At the r²SCAN level, the Cu4 La1 Pd8 (111) surface (space group I4/mmm) shows a surface energy of 1.59 J/m2.

At the r2SCAN+rVV10 level, the B2 ZrZn (310) surface shows a surface energy of 2.24 J/m2.

At the r²SCAN level, the La3 O12 Sc5 (100) surface (space group Ia-3d) shows a surface energy of 1.31 J/m2.

At the r²SCAN level, the As4 Cd1 Ga4 S1 (11-26) surface (space group R3m) (remark: may be polar) shows a surface energy of 0.89 J/m2.